trigonal Ag2NaKSe2 [No. 164] by HSE06 -> ΔH_f -0.76 eV/atom
tetragonal Ir2CaSiP [No. 107] by PBEsol -> ΔH_f -0.94 eV/atom
monoclinic GaIn3Sb4Se4 [No. 8] by LDA -> ΔH_f -0.29 eV/atom
monoclinic SnThK2S4 [No. 10] by r2SCAN -> ΔH_f -1.60 eV/atom